Within r2SCAN+rVV10, hydroxylated wurtzite ZnO(0001) with 5.6 bridging OH per nm², after replacing 0.9 OH per nm² by Br (1.08 nm² cell) (remark: a rebuilt layer, which a real surface needn't reach; from a provisional projection; the polar slab has an unscreened field) is found to have a mean Br-Zn ICOHP for added Br bonded to 2 Zn of -1.15 eV and a mean Br-Zn bond order (ICOBI) for added Br bonded to 2 Zn of 0.21.
Within r2SCAN+rVV10, initially bare amorphous InGaZnO4, after adsorbing 0.9 HBr per nm² (1.16 nm² cell) (remark: from a provisional projection; one patch of a glass that a learned potential made) is found to have a mean Br-Zn ICOHP for added Br bonded to 2 Zn of -1.61 eV and a mean Br-Zn bond order (ICOBI) for added Br bonded to 2 Zn of 0.27.